As measured, ZnAl2Se4 (defect chalcopyrite, I-4) has a bulk modulus of 43.7 GPa (second-order Birch-Murnaghan fit, high-pressure X-ray diffraction). We ran r2SCAN meta-GGA on ZnAl2Se4 (No. 74) and found that its bulk modulus B_0 is 59 GPa.